DFT results

Crystal & Symmetry & Method & Remark & Result \\
\hline
CrMnNb$_2$ & P4/mmm & DFT (r2SCAN) & - & reflectance at 450 nm 61 %; reflectance at 550 nm 59 %; reflectance at 633 nm 57 %; reflectance at 650 nm 56 % \\
NiSc$_3$Te$_2$Zr$_3$ & P-62m & DFT (r2SCAN) & - & scandium 3d occupation number per atom 1.9; centroid of the occupied Sc 3d PDOS (E$_F$ = 0) -1.38 eV; zirconium 4d occupation number per atom 3.4; centroid of the occupied Zr 4d PDOS (E$_F$ = 0) -1.77 eV; nickel 3d occupation number per atom 8.8; centroid of the occupied Ni 3d PDOS (E$_F$ = 0) -2.18 eV \\
CN$_4$Sc$_5$ & I4/m & DFT (r2SCAN) & metallic, and in good metals electrons carry most of the heat & bulk modulus divided by modulus of rigidity 1.45; P-wave velocity V$_P$ 9.61 km/s; transverse wave speed c$_T$ 5.77 km/s; average sound velocity 6.38 km/s; Θ$_D$ 838 K; theoretical minimum κ$_L$ 2.3 W/m·K \\
GaHoO$_3$ & Pnma & DFT (r2SCAN) & - & principal EFG component V$_{zz}$ at the Ga site 1.88 ×10²¹ V/m²; (V$_{xx}$ − V$_{yy}$)/V$_{zz}$ at the Ga site 0.48; Ga NQCC (absolute value) 7.79 MHz; Ga NQR frequency ν$_{NQR}$ (highest line) 4.04 MHz \\
O$_7$Pu$_2$Rb$_2$Sr & I4/mmm & DFT (r2SCAN) & - & net spin moment 0.00 μ_B/atom \\
AuBiCa$_4$O & I4mm & r²SCAN+rVV10 & - & bulk modulus K 49 GPa \\
CdNa$_2$O$_4$Sn & P2/m & DFT (r2SCAN) & - & electron density-of-states effective mass 0.31 m0; effective density of states in the conduction band at 300 K 4.4e+18 per cm³; energy offset of the second conduction band from the first 3.61 eV; effective hole mass 2.9 m0; m*$_{DOS}$,h 7.5 m0; effective density of states for holes at T = 300 K 5.2e+20 per cm³ \\
BaCaCdSe$_3$ & Cmcm & r²SCAN+rVV10 shifted to the HSE06 gap & - & a-axis refractive index at 589 nm 2.54; RI at 589 nm (along b) 2.53; RI at 589 nm (along c) 2.53 \\